Calculated properties

## one Si atom on suspended monolayer hexagonal BN with a 21.8° tilt boundary composed of pentagon and heptagon rings that has B–B bonds, inequivalent top and bottom sides of the relaxed defect, top assigned to one of them by convention
HSE06-D3(BJ) on r²SCAN+rVV10 geometries results
remark: r2SCAN+rVV10 missed the one such barrier measured; bonds of the sheet break open; partly strain, at r2SCAN+rVV10's lattice constant
energy of the penetration transition state with respect to the isolated atom: 0.85 eV
energy relative to an adatom on the pristine sheet, at the transition state for passing through: 1.63 eV

## alpha-quartz SiO2, Na(i)-B(Si) associate, charge -1, spin 1/2, about C1 symmetry, nucleus: O with 2 Si at 1.60 to 1.75 Å and 1 Na at 2.23 Å, 1.75 Å from the atom with the most spin
HSE results
remark: this charge is never the stable one
isotropic ¹⁷O hyperfine constant A_iso: -165 MHz
anisotropic part b of the ¹⁷O hyperfine interaction (A∥ = a_iso + 2b): -15.3 MHz
¹⁷O C_Q: -4.75 MHz
quadrupolar asymmetry parameter η_Q: 0.51
spin density integrated over the atom's Voronoi cell: 0.128 electrons
N_s↑ − N_s↓ in the atom's PAW sphere: 0.018 electrons

## clean (110) surface of molybdenum, C atom (bonded to 3 H and C; one of 6 alike) of intact adsorbed 2,2,6,6-tetramethyl-3,5-heptanedione (enol), at a coverage of 0.65/nm²
r²SCAN on r²SCAN+rVV10 geometries results
ground-state q_Bader(C): 0.00 e
net Bader charge of the core-ionized carbon atom, core-hole charge included: -1.08 e
Bader electrons gained by the adsorbate upon core-hole creation (overestimates the charge transfer): 0.50
range of initial-state C 1s core-level shifts among like atoms (max − min): 0.38 eV

## Ru at the Σ9 (221)[1-10] symmetric tilt grain boundary in fcc Rh, 1.15 solute atoms per nm²
GGA-PBEsol results
remark: the same calculation in r2SCAN missed its lab check
most negative segregation energy among the sites, from the most stable site in bulk Rh (negative = attractive): -0.05 eV

## fluorinated monoclinic HfO2(-111), with 18.3 F per nm², N atom (bonded to H and 2 C, and to Hf of the surface) of intact adsorbed HNMe2, coverage 0.76 per nm²
PBEsol ΔSCF on r²SCAN+rVV10 geometries results
remark: its lab check passed, but had no case like this; the surface is metastable, as it has a lower form; a bond of the surface opens
BE(N 1s) relative to E_vac of the surface prior to adsorption (single-line experimental calibration): 406.19 eV

## the reaction Al(N(CH3)2)2(Cp)* → Al(N(CH3)2)2* + (Cp)* on Al/Cu-terminated θ-CuAl2(101)
optB88-vdW//rev-vdW-DF2 results
remark: the same calculation in rev-vdW-DF2 missed its lab check; the saddle has no imaginary mode on a rigid slab
transition-state energy relative to the gas-phase reactant: -2.05 eV

## amorphous InGaZnO4, In atom (bonded to 5 O; 3.78 Å from the defect) at an O vacancy holding one H (charge -1; as H on metal; the missing O was bonded to 1 In and 2 Ga; nearest metals Ga at 1.7 Å, Ga at 1.8 Å, In at 2.4 Å, Zn at 2.8 Å and Zn at 3.2 Å)
r²SCAN results
remark: not checked against measurements; a learned potential made the glass; metals trap two of the electrons, and in HSE06 such forms are almost never as stable as charge +1; without the cell's charged background, about 0.2 eV higher per unit of positive charge; with the core hole its sign may differ
In 1s binding energy shift in the initial-state approximation, relative to the In mean in the pristine film: -0.10 eV
defect-induced initial-state shift in the In 1s binding energy of the same atom: 0.07 eV

## T-phase (P42/nmc) ZrO2 (101) film with 6 layers of metal ions and vacuum on both sides, 3.6 × 3.6 × 5.2 Å cell setting, bare surfaces, 2 Zr replaced by Sm in the 2nd cation layer and 1 O removed from the slab per 45 Å² cell
LDA on r²SCAN+rVV10 geometries results
remark: the same calculation in r2SCAN+rVV10 missed its lab check; the doped film is only metastable with the dopants in the middle
E_seg, energy with the dopants at the segregated site minus that with them at the film center: -0.380 eV per Sm

## wurtzite AlN (space group P63mc), Hf on Al's site next to interstitial H, charge +1, spin 1/2, about Cs symmetry, nucleus: N with 4 Al at 1.89 to 1.90 Å, 2.29 Å from the atom with the most spin
DD-PBE0 on HSE06 geometries results
remark: this charge is never the stable one
a_iso(¹⁴N): 8.20 MHz
¹⁴N anisotropic hyperfine constant b (A∥ = a + 2b): 3.60 MHz
¹⁴N NQCC: -0.10 MHz
spin density integrated over the atom's Voronoi cell: 0.065 electrons

## TaN (space group Fm-3m), free-standing 0.22 nm thick (100) film, 1 monolayer
PBEsol on rescaled r²SCAN geometries results
remark: not checked against measurements
energy per atom relative to the bulk crystal at 0 K: 1.166 eV atom⁻¹
surface excess energy based on nominal area at 0 K: 1.95 J/m²

## CF2 on the 2×1 reconstructed Si(100) surface terminated by one Br per dimer atom, coverage 0.85 × 10¹⁴ cm⁻², molecular state
r²SCAN+rVV10 results
remark: not checked against measurements; at best metastable, as a reacted form is lower in r2SCAN+rVV10
energy of adsorption, negative when adsorption is favorable: -0.17 eV

## aqueous conversion of [La(C3H3O4)(H2O)8]²⁺ (capped square antiprismatic, singlet, ligand bound by 1 carboxyl O, protonated at carboxyl O) to [La(C3H3O4)(H2O)7]²⁺ (dodecahedral, singlet, ligand bound by 1 carboxyl O, protonated at carboxyl O), balanced by liquid water; ligand, in any protonation state: malonate
ωB97M-V/SMD//B3LYP-D4 with 12 explicit outer waters and a learned potential's vibrations results
remark: not checked against measurements; unsure by about 10 kJ/mol
standard-state Gibbs free energy change (25 °C): 6.0 kJ mol⁻¹

## Sb2Te3, recoiling Te atom, tetradymite structure, bonded to 6 Sb, 140-atom cell at 0 K, at r2SCAN+rVV10's lattice, kicked along [-0.35 1 -0.65 0.03], 36° from pointing at a bonded neighbour, on a line that passes 0.9 Å from the Te atom 4.2 Å ahead, one trajectory after a recoil of 10.9 eV
r²SCAN molecular dynamics results
final N_int + N_off-site + N_antisite: 1
N_repl (same-species replacements): 0.00
final PKA distance d_final from its starting site: 0.1 angstrom

## hydrolytic Si–N scission by the acid H3O⁺(aq) in a SiF3-N(SiH3)2 cluster representing silicon nitride, with 1 more explicit water and 1 M etchant, adduct-forming associative path
PBE0-D3(BJ)/SMD//B3LYP-D4 results
remark: this method missed its lab check; with so few waters the separated reactants lie too high, so the etchant seems too reactive
free energy of the pre-reaction complex with respect to the isolated reactants at 25 °C: 29.5 kJ mol⁻¹
ΔG_TS1 relative to the sum of the isolated reactants (Si–O bond making, T = 25 °C): 93.7 kJ mol⁻¹
Gibbs free energy at 25 °C of adduct intermediate Int1 referenced to the infinitely separated reactants: 82.8 kJ mol⁻¹
Gibbs energy ΔG of transition state 2 (transfer of hydrogen) relative to the infinitely separated reactants at 25 °C: 87.5 kJ mol⁻¹
relative free energy at 25 °C of the adduct formed as the second intermediate, with the sum of the isolated reactants set to zero: 41.5 kJ mol⁻¹
Gibbs energy ΔG at 25 °C of transition state 3 (silicon–nitrogen bond cleavage accompanied by hydrogen transfer) referenced to infinitely separated reactants: 62.8 kJ mol⁻¹

## C_O with an additional H near the a-SiO2/a-InGaZnO4 interface, model 2, depth in a-InGaZnO4 = 6.6 Å, relative to interface 1
HISS results
remark: one site in one model; includes a wider rearrangement of the stack; an unsure charge correction; the passivant doesn't stay bonded at the defect; its depth differs with its charge; not checked against measurements
dissociation energy for release of a free H atom, E_F = E_VBM of a-InGaZnO4: 5.98 eV
detachment energy of hydrogen as a free atom when the Fermi level lies at midgap of amorphous InGaZnO4: 4.21 eV

## an extra Co atom in organosilicate glass (SiCOH) with one methyl group to three Si, Fermi level at mid-gap
HSE06 on r²SCAN geometries results
remark: not checked against measurements; the glass is a bond-switching model; a higher charge may be more stable
equilibrium charge state: 1 e

## isolated Al2O3(001) slab of 5 cation layers built from the θ phase (C2/m), indexed with a = 11.8 Å, b = 2.9 Å, c = 5.6 Å, no adsorbates
r²SCAN+rVV10 results
remark: not checked against measurements
unsigned cation–anion polar displacement along the film normal at mid-thickness: 0.008 angstrom

## Te-doped InGaZnO4 (R3m, 11.1% of Ga sites substituted, 1.4×10²¹ cm⁻³), Ga and Zn in different layers, q = 0 dopant with periodic images, r2SCAN lattice of the undoped host, site point group m
r²SCAN results
remark: not checked against measurements; the cell's shape limits the site symmetry; another form is close in energy, and other methods may prefer it
average distance from Te to its nearest neighbors: 2.168 angstrom
length of the shortest bond to tellurium: 2.078 angstrom
longest Te nearest-neighbor bond length: 2.449 angstrom
displacement of the Te atom from its ideal lattice site: 0.41 angstrom
average first-shell distance around the replaced atom in the undoped lattice: 1.932 angstrom

## amorphous oxide of In and Zn in the atomic ratio 5:1, O atom (bonded to 3 In and 1 Zn; 3.31 Å from the defect) at an O vacancy (charge +2; the missing O was bonded to 4 In; nearest metals In at 2.3 Å, In at 2.7 Å, In at 2.7 Å, In at 2.9 Å and In at 3.5 Å)
r²SCAN results
remark: such values missed their lab check; a learned potential made the glass; includes a lasting rearrangement of the glass
C_Q (e²qQ/h) of ¹⁷O: 3.35 MHz
η_Q: 0.05

## α-quartz GeO2, P(Ge)-Hf(Ge) associate, charge +1, atom: O with 1 P at 1.52 Å and 1 Hf at 2.01 Å, 1.5 Å from the defect
HSE06 ΔSCF on r²SCAN geometries results
remark: such values missed their lab check
O 1s BE shift vs. pristine crystal: 1.54 eV

## iPrOH adsorbed on bare Si0.5Ge0.5(100), with buckled dimers (p(2×2)), coverage 0.82 per nm², intact
rev-vdW-DF2//r²SCAN+rVV10 results
remark: the same calculation in r2SCAN+rVV10 missed its lab check; one random arrangement of the alloy
energy of adsorption, negative when adsorption is favorable: -1.13 eV

## amorphous phase of In-Ga-Zn-O with 10:1:1 cation stoichiometry, Zn atom (bonded to 4 O; 3.75 Å from the defect) at interstitial H (charge -1; as H on metal; nearest metals Zn at 1.8 Å, In at 1.9 Å, In at 2.9 Å, In at 3.3 Å and In at 3.4 Å)
LAK on r²SCAN geometries results
remark: such values missed their lab check; a learned potential made the glass; the structure isn't a minimum in HSE06; usually not the lowest form at this charge
electric quadrupole interaction constant C_Q(⁶⁷Zn): -20.0 MHz

## amorphous phase of In-Ga-Zn-O with 1:1:4 cation stoichiometry, O atom (bonded to 4 Zn; 2.88 Å from the defect) at an O vacancy holding one H (charge +1; as H on metal; the missing O was bonded to 2 Ga and 2 Zn; nearest metals Ga at 1.8 Å, Ga at 1.9 Å, Zn at 2.5 Å, Zn at 2.7 Å and Zn at 3.3 Å)
r²SCAN results
remark: such values missed their lab check; a learned potential made the glass; includes a lasting rearrangement of the glass; the sign means little, as η is near 1
C_Q (e²qQ/h) of ¹⁷O: -2.07 MHz
η_Q: 0.99

## hexagonal La2O3, Zr(La)-Sr(La) associate, charge 0, atom: Sr with 7 O at 2.42 to 2.97 Å, part of the defect
HSE06 ΔSCF on r²SCAN geometries results
remark: such values missed their lab check, which had only other elements
Sr 3d binding energy minus that of strontium substituting for lanthanum in charge state -1: 0.29 eV